Computed values

* a-HfO2 with an OH site density of 6.7 sites/nm², reaction [C6H6N]* + HfCp(OMe)3 → OMe* + [C6H6N]Hf(C5H5)(OMe)2 (HfCp(OMe)3 = (cyclopentadienyl)trimethoxohafnium) at a full inhibitor layer of aniline (bound by aniline + OH* → C6H6N* + H2O; 4.2 per nm²), supercell area 1.19 nm², p_gas = 10 Pa: transition-state theory on r2SCAN+rVV10 (remark: not checked against measurements; one patch of a glass that a learned potential made; with estimated vibrations) Arrhenius activation energy Ea with the adsorbed state as initial state, T = 250 °C 1.62 eV, log₁₀ of the Arrhenius prefactor for the surface reaction starting from the adsorbed state, in s⁻¹, at 250 °C 7.5, common logarithm of the forward reaction rate coefficient (per second, from the adsorbed state) at 250 °C -8.1, log10 of the back-reaction rate constant in s⁻¹ at 250 °C -3.5, lg of the reactive collision probability at the surface at 250 °C -20.5
* clean W(110), reaction Hf(NMe2)4 → C8H23HfN4* + H* (by C-H scission; Hf(NMe2)4 = tetrakis(dimethylamido)hafnium) at a full inhibitor layer of 1-hexene (bound by BuCHCH2 → C6H11* + ½ H2; 3.4 per nm²), supercell area 1.48 nm², p_gas = 10 Pa: transition-state theory on optB88-vdW//r2SCAN+rVV10 (remark: not checked against measurements; the inhibitors move aside, over an unknown barrier; with estimated vibrations) Arrhenius activation energy Ea with the adsorbed state as initial state, T = 250 °C 1.48 eV, common logarithm of the forward reaction rate coefficient (per second, from the adsorbed state) at 250 °C -5.8, log10 of the back-reaction rate constant in s⁻¹ at 250 °C 4.3, lg of the reactive collision probability at the surface at 250 °C -14.9